DFT results

compound  symmetry  case  theory  remark  result
gas-phase reaction Ag(iPr-fmd) → Ag + iPr-fmd  -  iPr-fmd: N,N'-diisopropylformamidinato  ωB97M-V//PBE0-D3(BJ)  not checked against measurements  ΔH$_{diss}$(298 K) of the bond 213.2 kJ mol⁻¹; reaction Gibbs free energy at 298 K and 1 bar 171 kJ mol⁻¹; reaction Gibbs free energy at 500 K and 1 bar 141 kJ mol⁻¹; reaction Gibbs free energy at 700 K and 1 bar 111 kJ mol⁻¹
polar Pca2₁ Hf$_{0.5}$Zr$_{0.5}$O$_2$ containing Zn on 9.38% of cation sites together with compensating O-site vacancies on 4.69% of O sites  -  cell and ions relaxed to zero stress, single Zr$_{15}$Hf$_{14}$Zn$_3$O$_{61}$ SQS cell, single-domain state, 1 along the long axis, 3 along P measured from the fluorite phase  LDA  not checked against measurements; linear only in small strains  e33 piezoelectric coefficient -1.13 C/m²; e31 piezoelectric coefficient 0.41 C/m²; e32 piezoelectric coefficient -1.25 C/m²; e15 piezoelectric coefficient 0.43 C/m²; e24 piezoelectric coefficient 0.89 C/m²
slab model of the monoclinic HfO$_2$ ($\bar{1}$01) surface (P21/c, free-standing, 8 cation layers)  -  double-sided NH$_3$ adsorption, 1 per side per 35 Å² cell  r2SCAN+rVV10  not checked against measurements; sensitive to the arrangement of H  ECoN in cation layer 1 (numbered from the side with the higher vacuum level) 5.8; ECoN in cation layer 2 (numbered from the side with the higher vacuum level) 6.7; ECoN in cation layer 3 (numbered from the side with the higher vacuum level) 6.7; ECoN in cation layer 4 (numbered from the side with the higher vacuum level) 6.8; ECoN in cation layer 5 (numbered from the side with the higher vacuum level) 6.8; ECoN in cation layer 6 (numbered from the side with the higher vacuum level) 6.7
gas-phase reaction SiH3(NH2) → SiH3 + NH2  -  -  CCSD(T)//PBE0-D3(BJ)  not checked against measurements  ΔH$_{diss}$(298 K) of the bond 424.5 kJ mol⁻¹
Y$_2$O$_3$(111) (bixbyite phase, hydroxylated, 3.1 μ-OH/nm²) + 0.5 adsorbed HF/nm²  -  1.94 nm^2 surface supercell  r2SCAN+rVV10  from a provisional projection  F-Y ICOHP (avg.), added F attached to 3 Y -2.09 eV; mean BO(F–Y) by ICOBI, added F bonded to 3 Y 0.23
the gas-phase oxidative addition RhH(CO)3 + SiH2Cl2 → RhH(SiH2Cl)Cl(CO)3  -  -  ωB97M-V//ωB97X-D3(BJ)  -  Eckart transmission coefficient for the highest-energy transition state at 100 °C 1; Eckart transmission coefficient for the highest-energy transition state at 200 °C 1; Eckart transmission coefficient for the highest-energy transition state at 300 °C 1; Eckart transmission coefficient for the highest-energy transition state at 400 °C 1
rutile MgF2  P42/mnm  Sn on Mg's site, in the growth that favours it most, with chemical potentials relative to the elements of 0 eV for Sn and -4.31 eV for Mg  r2SCAN with HSE06 band edges  an unsure finite-size correction; not checked against measurements  formation energy at the VBM for charge state +2 -6.99 eV
Si2ON2  Cmc21  interstitial Ag  r2SCAN with HSE06 band edges  a lower state may be missing; the carriers may be the host's own; a further charge may be stable  maximum stable charge state 1 e; minimum stable charge state -1 e
gaseous BMe2(PH3)  -  name: dimethyl(phosphine)boron  PBE0-D3(BJ)//ωB97X-D3(BJ)  not checked against measurements  IP_vert 6.10 eV; adiabatic ionization energy (AIE) 5.64 eV; AEA 0.30 eV; negative-ion vertical detachment energy 2.15 eV
amorphous In-Ga-Zn oxide (In:Ga:Zn = 1:1:4)  -  O atom (bonded to 1 In and 3 Zn; 3.72 Å from the defect) at an O vacancy (charge +2; the missing O was bonded to 1 Ga and 3 Zn; nearest metals Zn at 1.8 Å, Zn at 2.3 Å, Zn at 2.3 Å, Ga at 2.3 Å and Ga at 3.2 Å)  r²SCAN  not checked against measurements; a learned potential made the glass; includes a lasting rearrangement of the glass; without the cell's charged background, about 0.2 eV higher per unit of positive charge; with the core hole its sign may differ  initial-state O 1s binding energy relative to the average for oxygen in the defect-free film 0.60 eV; initial-state O 1s core-level shift (CLS) from the same atom's binding energy in the pristine structure 0.53 eV
intermediate formed when RhCl(CO)$_2$ undergoes gas-phase ligand exchange with Zn(C$_2$H$_5$)$_2$ to yield Rh(C$_2$H$_5$)(CO)$_2$ and Zn(C$_2$H$_5$)Cl  -  singlet state, after bond formation but before bond cleavage  r2SCAN-D4//ωB97X-D3(BJ)  not checked against measurements  H$_{rel}$ (298 K, separated reactants as zero) -165.5 kJ mol⁻¹
O-deficient, Er-doped monoclinic Hf$_{0.5}$Zr$_{0.5}$O$_2$ (P21/c), 6.25% of cation sites holding Er and 1.56% of O sites empty for charge neutrality  -  unstressed, disorder represented by a single Hf$_{15}$Zr$_{15}$Er$_2$O$_{63}$ quasirandom cell  r²SCAN  not checked against measurements  shortest cell edge in the pseudocubic setting 5.166 Å; intermediate axis length of the pseudocubic unit cell 5.208 Å; longest pseudocubic lattice parameter 5.334 Å